Ru3TiSc2Si3(010) surface (Amm2, orthorhombic), 11.6-Å-thick slab / r2SCAN / work function: 3.84 eV
orthorhombic FeSi2, Ir atom occupying a Fe lattice site (site 1 of 2), 1 in every 8 substituted / AM05 / net spin moment of the cell: 0.994 μB / largest spin moment on one atom: 0.174 μB
Al4N2PAs(11-20) surface (P3m1, trigonal), 7.0-Å-thick slab / HLE17 / theoretical band gap: 2.08 eV
LaAsO4 (I41/a), Sn substituting for As, 1 in 4 / r2SCAN / substitution energy: 2.34 eV
Al8Cu2Co3 (Cmmm, orthorhombic), Rh atom occupying a Co lattice site (8-fold site), 1 in every 6 substituted / HSE06 / substitution energy: -1.97 eV
Ga6V6Hf (Immm, orthorhombic), neutral vacancy on the Ga sublattice (7-fold site), 26 atoms per supercell, pure elements as reference / PBEsol (remark: doubtful: it relaxed to a cell whose proportions differ from the given one's by over 8%) / formation energy: 2.61 eV
Al2In3Sb5(100) surface (Imm2, orthorhombic), 4.5-Å-thick slab / r2SCAN / ionization energy: 5.16 eV
Zn2MgS2Se(100) surface (Imm2, orthorhombic), 11.7-Å-thick slab / vdW-DF2 / electron affinity: 3.75 eV